Q: What does r2SCAN give for Cd on Al's site in InAl7N8 (Cm) (an ordered alloy, on the 2a site with 4 N neighbours at a mean 1.91 Å)?
A: The shortest Cd–N separation, defect charge 0 is 2.16 Å, the Cd off-site displacement, q = 0 is 0.08 Å, the shortest Cd–N separation, defect charge -1 is 2.20 Å and the Cd off-site displacement, q = -1 is 0.04 Å.

Q: What does DD-RSH-CAM give for Cd substituting for Si (Cd_Si) in alpha-Si3N4 (6c Wyckoff site, 4 N neighbors, mean distance 1.73 Å) (remark: this charge state isn't settled)?
A: The shortest Cd–N separation, defect charge -2 is 2.07 Å, the Cd off-site displacement, q = -2 is 0.07 Å, the shortest Cd–N separation, defect charge -4 is 2.06 Å and the Cd off-site displacement, q = -4 is 0.09 Å.